First-principles data

When the band of the antisymmetric C-H stretch of CH3 bonded to Si (6 modes per cell) at the reacting site before the step O-SiMe3* + Si2Cl6 → O-Si(SiCl3)Cl2* + SiMe3Cl (earlier: SiMe3(NMe2) binds at O-H and loses NMe2 as HNMe2; SiCl3 = trichlorosilyl) on hydroxylated (101) face of α-cristobalite SiO2 with 4.9 OH nm⁻² present as single silanols (1.6 nm² supercell) is calculated with GGA-PBEsol (remark: not checked against measurements; rough, from few k-points), the sum of the two in-plane components of the infrared intensity per cell is 15 km/mol.